First-principles data

[r2SCAN+rVV10//rev-vdW-DF2] reaction Rh(cod)(Cp)* → Rh(cyclo[CH2CH2CHCHCH2CHCHCH])(Cp)* + H* on Rh(211) precovered with 7.9 NH per nm², 1.78 nm² cell, cod: 1,5-cyclooctadiene (remark: the same calculation in rev-vdW-DF2 missed its lab check on clean surfaces' barriers; the slab's lower magnetic state isn't used; it binds differently on the clean surface): E_TS(covered) − E_TS(clean), both relative to the gas phase = 3.23 eV
[rev-vdW-DF2] step H2O* + Cl* → HCl* + OH* on Ir(111) with a preadsorbed Cl coverage of 7.8 nm⁻², 1.03 nm² of surface per periodic cell (remark: this method missed its lab check on clean surfaces' barriers; the barrier may be too high, as the path starts above the reactants' lowest state; the search may have missed a lower arrangement of the layer; it binds differently on the clean surface): E_TS(covered) − E_TS(clean), both relative to the gas phase = 0.37 eV
[RPBE//rev-vdW-DF2] reaction Ru(CH2CHCHCH2)(PhEt)* → Ru(cyclo[C(CH2CH2)CHCHCHCHCH])(CH2CHCHCH2)* + H* on Ru(10-15) precovered with 5.9 O per nm², 1.69 nm² cell, PhEt: ethylbenzene (remark: the layer rearranges into a higher form than its reference, and a lower one may exist; the search may have missed a lower arrangement of the layer; it binds differently on the clean surface): E_TS(covered) − E_TS(clean), both relative to the gas phase = 1.66 eV
[rev-vdW-DF2] the reaction Si2Cl6* → 2 SiCl3* on Si-terminated NiSi2(111) precovered with 5.2 CO per nm², 1.15 nm² cell (remark: this method missed its lab check on clean surfaces' barriers; only an estimate, as no saddle converged; the clean surface's value is doubtful; it binds differently on the clean surface): E_TS(covered) − E_TS(clean), both relative to the gas phase = -0.05 eV
[optB88-vdW//rev-vdW-DF2] reaction Mo(CH2CHCH2)Cp(CO)2* + H* → MoCp(CO)2* + CH3CHCH2* on Mo(321) precovered with 10.8 H per nm², 1.67 nm² of surface per periodic cell (remark: the same calculation in rev-vdW-DF2 missed its lab check on clean surfaces' barriers; the clean surface's value is doubtful; the barrier may be too low, as DFT didn't follow the whole path; the clean surface was searched harder than the layer; the clean surface's cell may differ in width; it binds differently on the clean surface): E_TS(covered) − E_TS(clean), both relative to the gas phase = 2.61 eV
[r2SCAN+rVV10//rev-vdW-DF2] dissociation of adsorbed AlCl3 into AlCl2* and Cl* on the Al/Ni-terminated (110) surface of NiAl at an EtCp precoverage of 3.0 nm⁻², 1.64 nm² of surface per periodic cell (remark: the same calculation in rev-vdW-DF2 missed its lab check on clean surfaces' barriers; it binds differently on the clean surface; the clean surface's cell may differ in width): E_TS(covered) − E_TS(clean), both relative to the gas phase = 0.40 eV
[rev-vdW-DF2] the reaction SiHCl3* → SiCl3* + H* on Si-terminated C54-TiSi2(111) precovered with 13.2 F per nm², 1.36 nm² cell (remark: this method missed its lab check on clean surfaces' barriers; the barrier may be too high, as the path starts above the reactants' lowest state; the surface itself rearranges; counts from the reactant's rearranged layer; the top may be too high, as its layer is in a higher form than the reactant's; the search may have missed a lower arrangement of the layer; may include a further rebuilding of the surface; the layer is metastable; the clean surface's value is doubtful): E_TS(covered) − E_TS(clean), both relative to the gas phase = 2.22 eV
[r2SCAN+rVV10//rev-vdW-DF2] surface reaction Si3H8(ads) → SiH3SiH2SiH2(ads) + H(ads) on Ni/Si-terminated NiSi(111) initially covered with CO at 8.6 per nm², 1.16 nm² of surface per periodic cell (remark: the same calculation in rev-vdW-DF2 missed its lab check on clean surfaces' barriers; the surface itself rearranges; the layer rearranges into a higher form than its reference, and a lower one may exist; the saddle is mainly another motion than the bond's breaking; it binds differently on the clean surface): E_TS(covered) − E_TS(clean), both relative to the gas phase = 1.61 eV
[RPBE//rev-vdW-DF2] dissociation of adsorbed SiH3CH3 into adsorbed SiH2CH3 and H on Cl-covered, Si-terminated tetragonal MoSi2(112) (8.1 Cl nm⁻²), 1.24 nm² of surface per periodic cell (remark: the layer has a lower arrangement that the search missed; the surface itself rearranges; the layer rearranges into a higher form than its reference, and a lower one may exist; may include a further rebuilding of the surface; it binds differently on the clean surface): E_TS(covered) − E_TS(clean), both relative to the gas phase = 2.04 eV
[r2SCAN+rVV10//rev-vdW-DF2] the reaction AlH3(N(CH3)3)* → AlH2(N(CH3)3)* + H* on Al-terminated Al3Ta(110) precovered with 8.6 CH3O per nm², 1.4 nm² cell (remark: the same calculation in rev-vdW-DF2 missed its lab check on clean surfaces' barriers; the layer has a lower arrangement that the search missed; the surface itself rearranges; the layer rearranges into a higher form than its reference, and a lower one may exist; only an estimate, as no saddle converged; it binds differently on the clean surface; the clean surface's value is doubtful): E_TS(covered) − E_TS(clean), both relative to the gas phase = 1.78 eV
[RPBE//rev-vdW-DF2] reaction ScCp3* + H* → ScCp2* + CpH* on Al/Sc-terminated Al3Sc(111) precovered with 6.9 H per nm², 2.03 nm² of surface per periodic cell (remark: the surface itself rearranges; the search may have missed a lower arrangement of the layer; a lower path, on which other bonds change too, may exist; only an estimate, as no saddle converged; the clean surface's cell may differ in width; the clean surface's value is doubtful): E_TS(covered) − E_TS(clean), both relative to the gas phase = 0.34 eV
[RPBE//rev-vdW-DF2] elementary step Si3H8(ads) → SiH3SiH2(ads) + SiH3(ads) on MnP-structured RhSi(011) (cell axes b < a < c) terminated by Si, at Si precoverage of 12.6 nm⁻², 1.58 nm² of surface per periodic cell (remark: the search may have missed a lower arrangement of the layer; it binds differently on the clean surface; the clean surface's value is doubtful): E_TS(covered) − E_TS(clean), both relative to the gas phase = 0.35 eV